DFT results

Formula & Symmetry & Case & Functional & Remark & Result & experimental value \\
\hline
In3PdIrTi3 & P-6 & Zr-on-Ti substitution, 1 in 9 & DFT-PBEsol & - & DOS within ~0.4 eV of EF 0.678 states/eV per atom & - \\
Al3Cu4 & R-3 & neutral Al monovacancy, 28-atom cell & DFT (r2SCAN) & - & DOS within ~0.4 eV of EF 0.197 states/eV per atom & - \\
ordered Sn0.0625Si0.9375 & P3m1 & neutral Si monovacancy (site 11 of 15), 64-atom cell & HISS & - & DOS within ~0.4 eV of EF 0.058 states/eV per atom & - \\
L12 Pt3Mn & - & - & hybrid DFT (HSE06) & - & DOS within ~0.4 eV of EF 0.509 states/eV per atom; spin polarization near the Fermi level 6.80 %; maximum atom-resolved spin moment 4.349 μB & ordered moment = 3.72 μB (for Mn, Mn site, incompletely ordered alloy, polarized neutron diffraction) \\
NbCaSi2O7 & C2 & neutral H interstitial, 33-atom cell & hybrid DFT (HSE06) & - & DOS within ~0.4 eV of EF 0.260 states/eV per atom & - \\
Pt2VMoSe8 & P2 & neutral Se monovacancy (site 2 of 4), 24-atom cell & r2SCAN+rVV10 & doubtful: the average over energy may be far from the value at the Fermi level itself, and can even change the other way & DOS within ~0.4 eV of EF 0.258 states/eV per atom & - \\
GaMnTiC & P-6m2 & B-on-C substitution, 1 in 8 & DFT (r2SCAN) & - & DOS within ~0.4 eV of EF 0.541 states/eV per atom; spin polarization near the Fermi level 6.69 %; net magnetic moment of the simulation cell (spin only) 16.75 μB; maximum atom-resolved spin moment 2.358 μB & - \\
ZnAlGa2Sc12 & Imm2 & - & GAM & - & DOS within ~0.4 eV of EF 1.322 states/eV per atom & - \\
Zn3Pt2Sr & P6/mmm & Zr-on-Sr substitution, 1 in 6 & DFT-PBEsol & - & DOS within ~0.4 eV of EF 0.397 states/eV per atom & - \\
CsCl-type InRh & Pm-3m & Ge-on-In substitution, 1 in 16 & DFT-PBEsol & - & DOS within ~0.4 eV of EF 0.547 states/eV per atom & - \\
FeGe2 & I4/mcm & Pd substituting for Ge, 1 in 16 & DFT (LDA) & - & DOS within ~0.4 eV of EF 0.630 states/eV per atom; spin polarization near the Fermi level -24.98 %; net magnetic moment of the simulation cell (spin only) 9.383 μB; maximum atom-resolved spin moment 1.292 μB & - \\
FeCo2Si & Fm-3m & Mn-on-Co substitution, 1 in 16 & DFT (r2SCAN) & - & DOS within ~0.4 eV of EF 0.230 states/eV per atom; spin polarization near the Fermi level 37.26 %; net magnetic moment of the simulation cell (spin only) 45.99 μB; maximum atom-resolved spin moment 3.083 μB & - \\
Al2Ir2Mn3Ti & P-4m2 & - & DFT-PBEsol & doubtful & DOS within ~0.4 eV of EF 0.574 states/eV per atom; spin polarization near the Fermi level 76.34 %; maximum atom-resolved spin moment 2.752 μB & - \\
CrW5N6 & P3m1 & - & DFT-PBEsol & - & DOS within ~0.4 eV of EF 0.623 states/eV per atom; spin polarization near the Fermi level 5.05 %; maximum atom-resolved spin moment 1.464 μB & - \\
Au6CaSi2 & P4/mmm & neutral Si monovacancy, 36-atom cell & MS1 & - & DOS within ~0.4 eV of EF 0.314 states/eV per atom & - \\
In3As2Sb & P-3m1 & - & mBEEF & - & DOS within ~0.4 eV of EF 0.470 states/eV per atom & - \\